{"formula": "Ba2BiCoO6 (barium bismuth cobalt oxide)", "sg": "P42/mnm", "case": "transition: Néel", "xc": "PBE+U linear response", "Curie-Weiss temperature by linear response [K]": -502}
{"formula": "BaFe2Se2S2", "sg": "C2/m", "case": "transition: Néel", "xc": "PBE linear response", "Curie-Weiss temperature by linear response [K]": -2580, "magnon bandwidth by linear response [meV]": 266, "magnon speed by linear response [km/s]": 116.5}
{"formula": "HfMnSb2 (hafnium manganese antimonide)", "sg": "P-3m1", "case": "transition: Curie", "xc": "PBE linear response", "Curie-Weiss temperature by linear response [K]": 385, "magnon bandwidth by linear response [meV]": 107}
{"formula": "MnVO3", "sg": "P-1", "case": "transition: Néel", "xc": "PBE+U linear response", "Curie-Weiss temperature by linear response [K]": -111, "experiment": "Curie-Weiss temperature = -430 K (ilmenite type (MnVO3 I), Curie-Weiss fit above 100 K, sample not entirely pure)"}
{"formula": "Fe-Mn-Ga compound Fe2MnGa", "sg": "P4/mmm", "case": "transition: Curie", "xc": "PBE linear response", "Curie-Weiss temperature by linear response [K]": 328}
{"formula": "K2NiPdF6 (potassium nickel palladium fluoride)", "sg": "P4/m", "case": "transition: Néel", "xc": "PBE+U linear response", "Curie-Weiss temperature by linear response [K]": -551, "magnon bandwidth by linear response [meV]": 214, "magnon speed by linear response [km/s]": 58.9}
{"formula": "Li4Cr2RuO7 (lithium chromium ruthenium oxide)", "sg": "P1", "case": "transition: Curie", "xc": "r2SCAN linear response", "Curie-Weiss temperature by linear response [K]": -288}
{"formula": "Co-Pt compound Co5Pt", "sg": "R32", "case": "transition: Curie", "xc": "PBE linear response", "Curie-Weiss temperature by linear response [K]": 1859, "magnon bandwidth by linear response [meV]": 764}
{"formula": "K2NiF5 (potassium nickel fluoride)", "sg": "P4/mmm", "case": "transition: Néel", "xc": "r2SCAN linear response", "Curie-Weiss temperature by linear response [K]": -364}
{"formula": "CaMnAs2 (calcium manganese arsenide)", "sg": "Imm2", "xc": "r2SCAN linear response", "Curie-Weiss temperature by linear response [K]": -2763}
{"formula": "MnCo3C (manganese cobalt carbide)", "sg": "Pm-3m", "case": "transition: Curie", "xc": "PBE linear response", "Curie-Weiss temperature by linear response [K]": 299, "magnon bandwidth by linear response [meV]": 495}
{"formula": "K2CoMn2S4 (potassium cobalt manganese sulfide)", "sg": "C222", "case": "transition: Néel", "xc": "r2SCAN linear response", "Curie-Weiss temperature by linear response [K]": -907}